Computed values

formula	space group	system	functional	remark	E_vac − EF [eV]
Ta2NiS4	P-3m1	sheet, 1 layer	r²SCAN+rVV10	doubtful	5.81